Compound; Space group; Case; Method; Ionisation energy [eV]
(1 0 0) CdAg2SiS4 surface; I-42m; 13.8 Å thick; GGA-PBEsol; 6.10
Ge9C; -; (010)-oriented film, approx. thickness 8 Å, Si instead of the outermost Ge; DFT-LDA; 4.79